First-principles data

crystal  space group  case  functional  density of states within about 0.4 eV of the Fermi level [states/eV per atom]
Al9 Hf2 Sc1  P4/mmm  neutral vacancy on the Al sublattice (V_Al) (site 4 of 4), supercell size: 24 atoms  DFT (PBEsol)  0.369
La3 Ru2 Zn9  C2/m  neutral La self-interstitial (Laᵢ), supercell size: 28 atoms  HISS  0.510